DFT results

Q: What does r²SCAN+D3(BJ) give for wurtzite AlN (-0.5% (0001) biaxial strain)?
A: The energy relative to the unstrained cell is 0.955 meV/atom and the mean in-plane stress, positive in tension is -2.522 GPa.